First-principles data

Compound, Symmetry, System, Method, Remark, Result
tetragonal Ba2Lu2O5, P4/mmm, +3% (001) biaxial strain, r2SCAN, -, lattice strain perpendicular to the (001) planes -2.357 %
trigonal OSn2, P-3m1, -, HSE06, -, atomic volume 19 Å3/atom
RhClIBr, C2, -, optB88-vdW, -, atomic volume 28 Å3/atom
rhombohedral CdMgO2, R3m, -, LDA, doubtful, total (electronic + ionic) dielectric constant 8